Calculated properties

When Ta replacing Ti at the peak of the γ-surface path for a 1/3[-12-10] displacement on (10-10) in Ti (space group No. 194) is calculated with r2SCAN meta-GGA (remark: this method probably overstates the magnetism), the nearest-neighbour distance of Ta at the site closest to the fault plane is 2.744 angstrom and the nearest-neighbor distance of Ta far from the fault is 2.875 angstrom.